First-principles data

At the rev-vdW-DF2 level, the reaction Al(CH3)2Cl* → Al(CH3)2* + Cl* on Al-terminated θ-CuAl2(001) precovered with 1.1 iPr-amd per nm² (1.83 nm² cell, iPr-amd: N,N'-diisopropylacetamidinate) shows a dTS(Al-Cl), breaking bond of 3.10 Å, a magnitude of the imaginary vibrational wavenumber at the saddle point, slab kept rigid of 67 cm-1, a net adsorbate charge at the transition state from Bader analysis of -0.76 e and a ZPE difference between transition state and initial state of -0.02 eV.

According to rev-vdW-DF2, *AlCl2I → *AlClI + *Cl on Ni2Al3(10-11) (Al-terminated) has a dTS(Al-Cl), breaking bond of 3.42 Å, a magnitude of the imaginary vibrational wavenumber at the saddle point, slab kept rigid of 74 cm-1, a net adsorbate charge at the transition state from Bader analysis of -1.50 e and a ZPE difference between transition state and initial state of -0.02 eV.

According to rev-vdW-DF2, the reaction Al(CH3)2BrCl* → Al(CH3)2Br* + Cl* on Al-terminated D023-ZrAl3(110) has a dTS(Al-Cl), breaking bond of 2.50 Å, a magnitude of the imaginary vibrational wavenumber at the saddle point, slab kept rigid of 66 cm-1, a net adsorbate charge at the transition state from Bader analysis of -0.99 e and a ZPE difference between transition state and initial state of -0.01 eV.